First-principles data

According to DFT (r2SCAN), CuGaSn (space group R-3m) has an interband ε2 at 3 eV of 7.2 and an interband ε2 at 5 eV of 5.5.